We ran r2SCAN on the Ni-Cu-Al-In compound Ni2Cu3Al2In3 in Cm, #8 and found that its average bond length from Al to its 10 closest atoms is 2.720 angstrom and its average bond length from In to its 10 closest atoms is 2.778 angstrom.